HSE06@PBE predicts that a two-dimensional crystal of InS (bilayer, 180° twist, S above a hollow site) has a computed band gap of 2.05 eV.
DFT (PBE) gives ScTaO$_4$ in Cmmm (remark: doubtful) a mean electron effective mass of 0.87 m_e.
PET-OMat-S+D3(BJ) (machine-learned potential) predicts that ordered GaAs$_{0.5}$P$_{0.5}$ in P-4m2 ((2+2) SL) has an elastic Debye temperature of 360.7 K.
PBEsol+D3(BJ) gives a two-dimensional crystal of SnZnTe$_2$ (bilayer, parallel stacking, Te over Zn) a computed band gap of 0.32 eV.
DFT-LDA predicts that low-cristobalite AlPO4 in C2221 has a mean electron effective mass of 0.54 m_e.
DFT (PBEsol) predicts that Sc$_4$AlGaN$_6$ in P4/nmm ((2+2) SL) has a volume of 10.5 Å³/atom.
PET-MAD-S 1.6 (machine-learned potential) gives Zr$_2$HfTaGe$_4$ in Pmmm ((2+2) SL) a formation energy of -0.40 eV/atom.
PET-OMat-S (machine-learned potential) gives NbMoNi$_6$ in P2$_1$/m ((2+2) SL) a formation energy of -0.20 eV/atom.
DFT (PBE) gives ordered SnS$_{0.5}$Se$_{0.5}$ in P4/mmm a volume of 26.4 Å³/atom.
optB86b-vdW predicts that ordered In$_{0.75}$Ga$_{0.25}$Se$_{0.5}$S$_{0.5}$ in P3m1 (remark: doubtful: it includes the strain energy of another functional's geometry) has a formation energy of -0.55 eV/atom.
DFT-LDA gives Li$_2$SeO$_3$ in Cc a computed band gap of 3.57 eV.
DFT (PBE) predicts that Ta$_2$Nb$_2$CN$_2$ in I-4m2 ((1+1) SL) has a density of states within about 0.4 eV of the Fermi level of 0.436 states/eV per atom.